Computed values

harmonic transition-state theory on RPBE//rev-vdW-DF2 predicts that the reaction H2* → 2 H* on Si-terminated IrSi(011) (axes b < a < c) precovered with 8.9 Cl per nm² (1.57 nm² cell) (remark: the reactant is unbound in this method, so this means little) has a log10 k_fwd (s⁻¹) at 200 °C of 12.8, a log10 k_fwd (s⁻¹) at 300 °C of 12.8 and a log10 k_fwd (s⁻¹) at 400 °C of 12.8.